## Ru(0001) with a quarter monolayer of atomic oxygen adsorbed at hcp hollows in a (2×2) arrangement, surface Ru atom (bonded to 9 Ru, and to N of the adsorbate; 1.1 Å below the adsorbate-free surface's top heavy atom) beside intact adsorbed SiH3(NMe2), 0.99 nm⁻² coverage
r²SCAN on r²SCAN+rVV10 geometries results
remark: at best metastable, as a reacted form is lower
ground-state Bader charge of Ru: 0.11 e
QTAIM charge of Ru in the presence of the core hole, including the hole's charge: -0.18 e

## Cu (Fm-3m), Ru migration by the vacancy mechanism, on Cu's site, paired with a vacancy of Cu
r²SCAN results
Bader charge on Ru in the most stable configuration: -0.25 e
m_Ru, lowest-energy state: 0.0 μB
defect relaxation volume in the ground state: -0.5 Å³
nearest ruthenium-copper separation in the lowest-energy state: 2.55 angstrom

## bare, unpassivated (110) RuAl, surface Ru atom (bonded to 6 Al and 4 Ru, and to S and O of the adsorbate; 0.1 Å above the adsorbate-free surface's top heavy atom) beside reacted SOCl2 (split into OS (on Al and Ru) and 2 × Cl (on Al and Ru)), 1.00 nm⁻² coverage
r²SCAN on r²SCAN+rVV10 geometries results
remark: other products may be lower
ground-state Bader charge of Ru: -1.24 e
QTAIM charge of Ru in the presence of the core hole, including the hole's charge: -1.18 e

## IrAl (Pm-3m), Ru on Al's site at the antiphase boundary on (110), with a shift of 1/2[1-11], after sliding sideways from the ideal structure
r²SCAN results
Bader charge of Ru at the site nearest the fault plane: -0.01 e
d_min(Ru–X) at the site nearest the fault plane, X = any neighboring atom: 2.539 angstrom
net atomic charge of Ru from Bader analysis, far from the fault: 0.02 e
dNN(Ru) far from the fault: 2.639 angstrom
ΔV_rel at a site remote from the fault plane: 2.8 Å³

## one Ru atom on a free-standing 1H-MoSe₂ sheet missing one complete MoSe_6 trigonal prism, at its adsorption site
r²SCAN+rVV10 results
net atomic charge of Ru from Bader analysis: -0.12 e
Hirshfeld moment on Ru: 0.00 μB
total magnetization: 0 μB
nearest-neighbor Ru–Se distance: 2.44 angstrom
nearest-neighbor Ru–Mo distance: 2.56 angstrom

## one Ru atom on a perfect, vacancy-free 1T-PtS₂ ML sheet (freestanding), at its adsorption site
r²SCAN+rVV10 results
net atomic charge of Ru from Bader analysis: 0.53 e
Hirshfeld moment on Ru: 1.48 μB
total magnetization: 2 μB
nearest-neighbor Ru–S distance: 2.21 angstrom
nearest-neighbor Ru–Pt distance: 2.60 angstrom

## MoP (P6̄m2, No. 187), ruthenium replacing molybdenum
r²SCAN results
q_Bader(Ru): 0.07 e
μ(Ru): 0.0 μB
relaxation volume: -1.4 Å³
shortest Ru-P interatomic distance: 2.46 angstrom
shortest Ru-Mo interatomic distance: 3.14 angstrom

## Ru (single atom) / free-standing 1L h-BN with tetravacancy (1 B + 3 adjacent atoms missing), at its adsorption site
r²SCAN+rVV10 results
net atomic charge of Ru from Bader analysis: 0.06 e
Hirshfeld moment on Ru: 1.70 μB
total magnetization: 2 μB
nearest-neighbor Ru–B distance: 2.07 angstrom

## interstitial Ru in organosilicate glass (SiCOH) where methyl groups number one-third of the Si atoms, q = +2, ensemble mean over amorphous models, lowest-energy site in each
r²SCAN results
remark: the glass is a bond-switching model
net atomic charge of Ru from Bader analysis: 1.24 e
total magnetization: 1.3 μB

## Ru_i in amorphous Pd₈₀Si₂₀, optimized from starting points in the largest free-volume pockets, avg. over sites
r²SCAN results
remark: a learned potential made the glass
net Bader charge on Ru at the saddle point of the lowest-barrier jump: -0.16 e
Bader volume of Ru at the transition state of the easiest hop: 15.5 Å³
Ru magnetic moment at the saddle point of the easiest hop: 0.8 μB
minimum Ru–neighbour separation at the saddle point of the most facile hop: 2.33 angstrom

## interstitial Ru solute atom in organically modified silicate glass (SiCOH) with two methyl groups to every three Si, charge state +1, averaged over cells
r²SCAN results
remark: the glass is a bond-switching model
q_Bader(Ru) at the migration saddle: 0.77 e
total spin magnetic moment at the top of the migration barrier: 3 μB
nearest-neighbor distance of Ru at the transition state of migration: 2.05 angstrom
host strain energy at the saddle point of the hop: 0.45 eV

## bare Mo(110), Ru atom (bonded to 7 C, and to Mo of the surface) of intact adsorbed tricarbonyl(2,3-dimethylbutadiene)ruthenium, coverage 0.89 per nm²
r²SCAN on r²SCAN+rVV10 geometries results
remark: at best metastable, as a reacted form is lower
ground-state Bader charge of Ru: 0.60 e
QTAIM charge of Ru in the presence of the core hole, including the hole's charge: 0.22 e
increase in the adsorbate's Bader electron population with the core hole (an overestimate of the charge transfer): 0.93

## Nb (Im-3m), interstitial Ru
r²SCAN results
q_Bader(Ru): -1.53 e
μ(Ru): 0.0 μB
relaxation volume: 22.9 Å³
shortest Ru-Nb interatomic distance: 2.32 angstrom